Calculated properties

Ca2O6PdZr (R-3) by DFT-r2SCAN → magnetic moment 0.0 μB per atom
SbSI (Pnma) by DFT-r2SCAN → magnetic moment 0.0 μB per atom
Cu2MoO3 (P4mm) by DFT-r2SCAN → magnetic moment 0.0 μB per atom
BaCu3O5Sb (P4/nmm) by DFT-r2SCAN → magnetic moment 0.0 μB per atom
F6RaZr (Fm-3m) by DFT-r2SCAN → magnetic moment 0.0 μB per atom
CuO5Zr2 (C2) by DFT-r2SCAN → magnetic moment 0.0 μB per atom
Se6Si2SnTi (R3) by r2SCANh → magnetic moment 0.0 μB per atom
AlCoGa2 (Cmcm) by DFT-r2SCAN → magnetic moment 0.0 μB per atom